Computed values

formula	system	functional	remark	result
α-cristobalite SiO2(101) with 4.9 single silanols per nm²	reaction O-SiH3* + H2O2 → O-SiH2(OOH)* + H2 (co-reactant's ligand exchange; following O-H* + SiH3(NiPr2) → O-SiH3* + HNiPr2; the grafted Si is bonded to one O of the surface), 1.63 nm² cell	transition-state theory on rev-vdW-DF2//r2SCAN+rVV10	r2SCAN+rVV10 missed its lab check on barriers; a lower path may exist	log10 k_ads→TS (k in s⁻¹) at 300 °C 1.5; log10 k_ads→TS (k in s⁻¹) at 400 °C 2.9
otherwise clean Si(001)-2×1 with an in-plane strain of +1.5%	reaction SiH2Cl* → SiH2* + Cl* (decomposition of an adsorbed fragment; the group's Cl moves to a surface Si atom that is three or more bonds from its site, and its Si atom bonds to a surface Si atom that is two bonds from its site) at the two atoms of one dimer (Si-SiH2Cl and Si-Cl), 2.44 nm² cell	transition-state theory on HSE06-D3(BJ)//r2SCAN+rVV10	r2SCAN+rVV10 missed its lab check on barriers; a bare dimer is flat rather than buckled in some state; on this stretched face a flat dimer may be lower; the path was followed in a higher electronic state	log10[k(400 °C)/s⁻¹], starting from the first state of the path 5.7; log10[k(600 °C)/s⁻¹], starting from the first state of the path 7.2; log10[k(800 °C)/s⁻¹], starting from the first state of the path 8.1; log10[k(1000 °C)/s⁻¹], starting from the first state of the path 8.7
Cl-covered Si(001)-2×1	reaction Ge (second layer) + Si (top layer) → Ge (top layer) + Si (second layer) (direct exchange between the top two layers; the two bonded atoms swap places directly, with no adatom or vacancy to help), 2.36 nm² cell	transition-state theory on RPBE//r2SCAN+rVV10	not checked against measurements	log10 of the rate constant in s⁻¹ at 400 °C -10.7; log10 of the rate constant in s⁻¹ at 600 °C -5.2; log10 of the rate constant in s⁻¹ at 800 °C -1.7; log10 of the rate constant in s⁻¹ at 1000 °C 0.7